Calculated properties

Crystal; Symmetry; Method; Total magnetic moment per atom [μB/atom]
beta-RbSiH3; -; r²SCAN+rVV10; 0.00
Hf6TcBi2; P-62m, hexagonal; r2SCAN meta-GGA; 0.00
TiNb4Si3; I4/mcm, tetragonal; r2SCAN meta-GGA; 0.00
MoO(PO4); Cc, monoclinic; r²SCAN+U; 0.00